Simulation summary

gaseous IrF3(OH)⁺, singlet, cation of: trifluoro(hydroxo)iridium | PBE0-D3(BJ)//ωB97X-D3(BJ) (remark: a ground state's spin is unsure) | singlet-to-triplet electronic energy change: 0.05 eV | E_elec(quintet) − E_elec(singlet): 0.21 eV
Me-amd adsorbed on Al/Ni-terminated NiAl(110) precovered with 4.9 CN per nm², 1.64 nm² cell, Me-amd: N,N'-dimethylacetamidinate | RPBE//rev-vdW-DF2 (remark: the same calculation in rev-vdW-DF2 missed its lab check on clean surfaces) | formation energy w.r.t. CH4(g) + NH3(g) + H2(g): 4.84 eV